DFT results

W6S3O (Amm2) was studied in rVV10, where its density of states within about 0.2 eV of the Fermi level equals 0.752 states/eV per atom. Within PET-OMat-S (machine-learned potential), SrYFe₂O₅ (P4/mmm, No. 123) is found to have a lowest optical phonon at the zone centre (negative if imaginary) of 17.40 cm⁻¹. Cr₃Ge (Fm3̄m, No. 225) (-0.5% (111) biaxial strain) was studied in DFT (r2SCAN), where its theoretical band gap equals 0.00 eV. Experimentally, unstrained Cr3Ge (A15, Pm-3n) has a band gap of 0 eV (a metal, no gap). Within GAM, K₂RuCl₆ (P3̄m1, No. 164) is found to have a density of states within about 0.2 eV of the Fermi level of 0.635 states/eV per atom, a spin polarisation near the Fermi level of -100 % and a largest spin moment on one atom of 1.517 μB.